{"formula": "PSeCl", "sg": "P3m1, No. 156", "xc": "rVV10", "enthalpy of formation [eV atom⁻¹]": -0.3}
{"formula": "Pt2Ni4Al3Ge3", "sg": "I4/mmm, No. 139", "xc": "DFT (PBEsol)", "remark": "without LO-TO splitting", "highest phonon wavenumber at q = 0 (without LO–TO splitting) [cm⁻¹]": 315}
{"formula": "Ba2TaSnO6", "sg": "P4/mmm, No. 123", "case": "+0.75% uniaxial strain along [110]", "xc": "HISS", "density of states N(E) averaged over approximately EF ± 0.2 eV [states/eV per atom]": 0.082, "E_strain [meV/atom]": 0.573, "axial stress under uniaxial loading (tensile positive) [GPa]": 1.804}
{"formula": "BaRh2Si", "sg": "R-3m, No. 166", "xc": "DFT (r2SCAN)", "density of states N(E) averaged over approximately EF ± 0.2 eV [states/eV per atom]": 0.393, "average band velocity magnitude at EF [10⁵ m/s]": 4.685, "Drude plasma energy ħω_p averaged over directions [eV]": 3.613, "ωp (basal plane) [eV]": 4.004, "unscreened plasma frequency along c [eV]": 2.662, "bulk resistivity × MFP, directional mean [10⁻¹⁶ Ω m²]": 20.28}
{"formula": "V2CGe", "sg": "C2/m", "xc": "DFT (r2SCAN)", "density of states N(E) averaged over approximately EF ± 0.2 eV [states/eV per atom]": 0.838, "average band velocity magnitude at EF [10⁵ m/s]": 3.283, "Drude plasma energy ħω_p averaged over directions [eV]": 5.176, "bulk resistivity × MFP, directional mean [10⁻¹⁶ Ω m²]": 7.787, "energy per atom referenced to the P63/mmc structure [meV/atom]": 94.01}
{"formula": "HgPb2ZnTe4", "sg": "C2/m", "xc": "DFT (r2SCAN)", "enthalpy of formation [eV atom⁻¹]": -0.3}
{"formula": "LaTaTe4", "sg": "Cmc21", "xc": "DFT (PBEsol)", "remark": "doubtful: it relaxed to a cell whose proportions differ from the given one's by over 8%", "bulk modulus [GPa]": 40}
{"formula": "HfZr2Co3Zn3In3", "sg": "Imm2, No. 44", "case": "+0.5% biaxial strain in the (001) plane", "xc": "HSEsol", "remark": "doubtful: the gap is so narrow that the bands may be crossed or inverted", "calculated Eg [eV]": 0.1}
{"formula": "L-Mg2NF", "case": "at 20 GPa", "xc": "DFT (r2SCAN)", "cell parameter a [Å]": 4.053, "lattice constant c [Å]": 9.154, "ρ_calc [g cm⁻³]": 3.604, "mean nearest-neighbour (NN) spacing [Å]": 2.034, "min. N–1NN distance [Å]": 2.032, "maximum first-shell bond length around nitrogen [Å]": 2.043, "experiment": "Mg2NF (tetragonal, I41/amd) at ambient pressure: a = 4.186, c = 10.042 Å (powder X-ray diffraction), density 3.07 g/cm³ (X-ray density, powder X-ray diffraction)"}
{"formula": "MgSc2SiO6", "sg": "R-3, No. 148", "xc": "hybrid DFT (HSE06)", "CBM effective mass [m₀]": 1.60}
{"formula": "KAsF4", "sg": "C2, No. 5", "case": "-0.75% biaxial strain in the (001) plane", "xc": "DFT (r2SCAN)", "minimum optical phonon frequency ω_min at the Γ point (imaginary modes negative) [cm⁻¹]": 92.02, "⟨ε∞⟩": 2.151, "long-wavelength index of refraction (isotropic average)": 1.467}
{"formula": "ordered KNa0.5Li0.5Te0.5Se0.5", "sg": "I212121, No. 24", "xc": "GW (G0W0 from r²SCAN)", "calculated Eg [eV]": 4.0}
{"formula": "ordered In0.6Ga0.4As0.8Sb0.2", "sg": "R3m, No. 160", "case": "+2% biaxial strain in the (0001) plane", "xc": "r²SCAN+D3(BJ)-ATM", "atomic volume [Å³ per atom]": 28}
{"formula": "Sn6AsP5", "sg": "Cm, No. 8", "xc": "r²SCAN+rVV10", "atomic volume [Å³ per atom]": 26}
{"formula": "Sc2Pt4ZnCd", "sg": "Cmmm", "xc": "DFT (r2SCAN)", "calculated Eg [eV]": 0.0}
{"formula": "ordered Sc0.5In0.25Al0.25N", "sg": "Pm, No. 6", "case": "+2% uniaxial strain along [010]", "xc": "DFT (PBEsol)", "minimum optical phonon frequency ω_min at the Γ point (imaginary modes negative) [cm⁻¹]": 116.4, "⟨ε∞⟩": 6.537, "long-wavelength index of refraction (isotropic average)": 2.557}
{"formula": "Ti4ZnPt", "sg": "Cmmm", "xc": "hybrid DFT (HSE06)", "calculated Eg [eV]": 0.0}
{"formula": "Mo3Al5", "sg": "Cmmm", "xc": "revTPSS", "remark": "doubtful: it includes the strain energy of another functional's geometry", "enthalpy of formation [eV atom⁻¹]": -0.2}
{"formula": "Ge3P4", "sg": "Fd-3m", "xc": "hybrid DFT (HSE06)", "enthalpy of formation [eV atom⁻¹]": 0.3}
{"formula": "ordered In0.5Ga0.25Al0.25P", "sg": "Cm, No. 8", "case": "-3.6% biaxial strain in the (100) plane", "xc": "DFT (PBEsol)", "remark": "doubtful", "⟨ε∞⟩": 10.14, "long-wavelength index of refraction (isotropic average)": 3.184}
{"formula": "ordered Mg0.5Zn1.5Cu", "sg": "P6/mmm, No. 191", "xc": "DFT (r2SCAN)", "ρ0 × λ (∥ c) [10⁻¹⁶ Ω m²]": 8.810}
{"formula": "Li3Ga", "sg": "Fm-3m, No. 225", "case": "-3.6% biaxial strain in the (110) plane, other dimensions held", "xc": "WC", "density of states N(E) averaged over approximately EF ± 0.2 eV [states/eV per atom]": 0.380, "average band velocity magnitude at EF [10⁵ m/s]": 8.250}
{"formula": "Cu3TaS2Te2", "sg": "Cmm2", "xc": "DFT (PBEsol)", "CBM effective mass [m₀]": 0.96}
{"formula": "Zr2SSeTe2", "sg": "P3m1", "case": "+1.6% uniaxial strain along [11-20]", "xc": "DFT (LDA)", "calculated Eg [eV]": 0.0}
{"formula": "hexagonal LiO", "sg": "P63/mmc", "case": "+2% biaxial strain in the (11-20) plane, other dimensions held", "xc": "DFT (r2SCAN)", "mean nearest-neighbour (NN) spacing [Å]": 1.794, "min. O–1NN distance [Å]": 1.532, "maximum first-shell bond length around oxygen [Å]": 1.532}
{"formula": "LiBSe2", "sg": "I-42d", "case": "at 1.5 GPa", "xc": "DFT (PBEsol)", "calculated min. direct gap [eV]": 1.699}
{"formula": "Heusler MnCo2Si", "sg": "Fm-3m, No. 225", "case": "+4.5% biaxial strain in the (110) plane, other dimensions held", "xc": "SCAN", "net spin moment [Bohr magnetons per atom]": 1.3, "experiment": "unstrained MnCo2Si (full-Heusler, Fm-3m): saturation moment per atom 1.27 μB (bulk)"}
{"formula": "CsAcTe2", "sg": "P63/mmc, No. 194", "xc": "PBEsol+SOC", "remark": "doubtful: it includes the strain energy of another functional's geometry", "enthalpy of formation [eV atom⁻¹]": -1.4}
{"formula": "ordered In0.75Ga0.25Sb0.25As0.75", "sg": "Amm2, No. 38", "case": "+1.2% biaxial strain in the (100) plane", "xc": "SevenNet-0 (machine-learned potential)", "atomic volume [Å³ per atom]": 30}
{"formula": "AgYSSe", "sg": "R3m, No. 160", "xc": "DFT (LDA)", "remark": "without LO-TO splitting", "highest phonon wavenumber at q = 0 (without LO–TO splitting) [cm⁻¹]": 248}
{"formula": "Ti3Pt", "sg": "Pm-3n", "case": "+2% biaxial strain in the (111) plane", "xc": "DFT (r2SCAN)", "remark": "without LO-TO splitting", "highest phonon wavenumber at q = 0 (without LO–TO splitting) [cm⁻¹]": 305}
{"formula": "Y6Al2C", "sg": "Fm-3m", "xc": "PET-OMAD-S (machine-learned potential)", "bulk modulus [GPa]": 57}